DFT results

crystal  space group  case  method  remark  result
ZnTa2O6  P42/mnm  W on Ta's site  DD-RSH-CAM  -  (0/1+) level relative to the valence band maximum 3.49 eV; (0/1+) level's depth below the conduction band minimum 1.97 eV; (1-/0) level relative to the valence band maximum 4.30 eV; (1-/0) level's depth below the conduction band minimum 1.16 eV; (2-/1-) level relative to the valence band maximum 4.41 eV; (2-/1-) level's depth below the conduction band minimum 1.05 eV
tetragonal O<sub>3</sub>SrTi  I4/mcm, no. 140  arsenic hopping between interstitial positions, tetragonal, 5+ charge state  r2SCAN meta-GGA  -  migration energy (E<sub>m</sub>) for three-dimensional transport 1.66 eV
rhombohedral Ga<sub>4</sub>HgSb<sub>4</sub>Te  R3m, no. 160  oxygen-for-antimony substitution (OSb), site 3a at 0 0 0.05  r²SCAN+rVV10 with HSE06 band edges  further charges may be stable  (1-/1+) level relative to the valence band maximum 0.06 eV; (1-/1+) level's depth below the conduction band minimum 0.51 eV
9R-BaMnO3  R-3m  (01-12) surface, ending in half a plane of O over Ba  r²SCAN+U  -  outward relaxation of surface O atoms relative to the slab center -0.28 Å
monoclinic C<sub>6</sub>H<sub>4</sub>Cl<sub>3</sub>CsN<sub>2</sub>O<sub>3</sub>(110) surface  P2<sub>1</sub>/m, no. 11  terminated by half a plane of H, with 2 H, N, O, half a plane of H and OCl beneath, from the bulk band edges  HSE06 hybrid DFT  -  EA 1.3 eV
tetragonal Ba<sub>2</sub>HO<sub>3</sub>Y  P4/nmm, no. 129  oxygen vacancy (VO), site 2c at 0.25 0.25 0.92  HSE06 hybrid DFT  -  (1+/2+) level relative to the valence band maximum 2.95 eV; (1+/2+) level's depth below the conduction band minimum 1.64 eV; (0/1+) level relative to the valence band maximum 3.50 eV; (0/1+) level's depth below the conduction band minimum 1.09 eV; (1-/0) level relative to the valence band maximum 4.47 eV; (1-/0) level's depth below the conduction band minimum 0.12 eV
monoclinic BaGa<sub>2</sub>Ge<sub>2</sub>O<sub>8</sub>  P2<sub>1</sub>/c, no. 14  oxygen self-interstitial (O<sub>i</sub>), in the growth that favours it most  r²SCAN with HSE06 band edges  -  E<sub>form</sub> at the VBM (q = +2) 0.78 eV; E<sub>form</sub> at the VBM (q = +1) 1.39 eV; E<sub>form</sub> at the VBM (q = 0) 2.64 eV; E<sub>form</sub> at the VBM (q = -1) 5.58 eV; E<sub>form</sub> at the VBM (q = -2) 9.03 eV
Cu<sub>2</sub>ZnGe<sub>0.625</sub>Sn<sub>0.375</sub>S<sub>4</sub>  I-42m, no. 121  randomly mixed alloy  r2SCAN meta-GGA  -  mean Ge–S NN distance 2.27 Å; mean Sn–S NN distance 2.43 Å